DFT results

Calculations on a P dopant on a S site (site 2 of 2) in 4H-SnS<sub>2</sub> [No. 186] (1-in-16 replacement) with RPBE+D3 (remark: doubtful) yield a net spin moment of the cell of 0.924 μB. With RPBE, we obtain for a Cl dopant on a S site in KBiS<sub>2</sub> [No. 166] (1-in-14 replacement) (remark: doubtful) a net spin moment of the cell of 0.222 μB and a largest spin moment on one atom of 0.044 μB. With GGA-PBE, we obtain for a Bi dopant on a Ti site in ZrTiS<sub>4</sub> [No. 59] (1-in-4 replacement) (remark: doubtful) a net spin moment of the cell of 0.363 μB and a largest spin moment on one atom of 0.052 μB. Calculations on an Al dopant on a Ge site in antifluorite Mg<sub>2</sub>Ge [No. 225] (1-in-8 replacement) with r²SCAN (remark: doubtful: the moment doesn't fit the electron count, so bands are partly filled on this k-mesh) yield a net spin moment of the cell of 0.717 μB and a largest spin moment on one atom of 0.060 μB. With r²SCAN, we obtain for a neutral In vacancy in In2AlPAs2 [Cm] (30-atom cell) (remark: doubtful: the moment doesn't fit the electron count, so bands are partly filled on this k-mesh) a net spin moment of the cell of 1.685 μB and a largest spin moment on one atom of 0.314 μB. With GGA-PBEsol, we obtain for an As dopant on a Ge site (3-fold site) in SnSi<sub>2</sub>CGe<sub>2</sub> [No. 156] (at a (0001) biaxial strain of -2% (ordered structure's axes), site fraction 1/8) (remark: doubtful) a net spin moment of the cell of 0.273 μB and a largest spin moment on one atom of 0.012 μB. With PBE0, we obtain for Sb substituting for Se (next to 3 Hf) in HfZrSe4 [P-3m1] (1 in 16) (remark: doubtful) a net spin moment of the cell of 0.500 μB and a largest spin moment on one atom of 0.035 μB. With GGA-PBE, we obtain for a Mg dopant on an In site in ZnIn<sub>2</sub>S<sub>4</sub> [No. 227] (25% Mg substitution) (remark: doubtful: the moment doesn't fit the electron count, so bands are partly filled on this k-mesh) a net spin moment of the cell of 0.805 μB and a largest spin moment on one atom of 0.068 μB. Calculations on a Cl dopant on a Se site (3-fold site) in Cu<sub>3</sub>Co<sub>3</sub>S<sub>4</sub>Se<sub>2</sub> [No. 156] (16.7% Cl substitution) with HSE (remark: doubtful) yield a net spin moment of the cell of 14.65 μB. Calculations on a neutral Se vacancy defect in MnSe [No. 166] (supercell size: 28 atoms) with PBEsol+U yield a net spin moment of the cell of 0.000 μB and a largest spin moment on one atom of 4.517 μB. With GGA-PBE, we obtain for a neutral N vacancy defect (site 1 of 8) in GeSi<sub>5</sub>N<sub>8</sub> [No. 6] (supercell size: 28 atoms) a net spin moment of the cell of 0.907 μB and a largest spin moment on one atom of 0.151 μB. Calculations on a C dopant on a N site (site 2 of 4) in Si<sub>2</sub>GeN<sub>4</sub> [No. 11] (1-in-16 replacement) with PBE0@PBE (remark: doubtful) yield a net spin moment of the cell of 1 μB.